First-principles data

Crystal & Case & Theory & Remark & Charge state stable throughout the band gap of amorphous InGaZn$_4$O$_7$ [e] \\
\hline
substitutional carbon (C_O) with additional hydrogen near the a-HfO$_2$/a-InGaZn$_4$O$_7$ heterointerface & distance from interface 1 into the amorphous InGaZn$_4$O$_7$: 6.2 Å & HSE06 & one site in one model; shallow levels aren't counted; includes a wider rearrangement of the stack & 7 \\
indium on the aluminum site near the interface of a-Al$_2$O$_3$ on a-InGaZn$_4$O$_7$ & 1.7 Å from interface 2 in a-Al$_2$O$_3$, coordinated by 5 O & TASK & one site in one model; shallow levels aren't counted & 0.00 \\